Computed values

| Crystal | Case | Functional | Nuclear quadrupole coupling constant (NQCC) of gallium-69 [MHz] | Voronoi atomic spin population ρ [electrons] |
|---|---|---|---|---|
| GaN | (B_Ga–Mn_Ga) defect complex, charge -1, spin 5/2, about C1 symmetry, nucleus: Ga with 4 N at 1.91 to 1.96 Å, 3.25 Å from the atom with the most spin | r2SCAN on HSE06 geometries | -11.9 | 0.010 |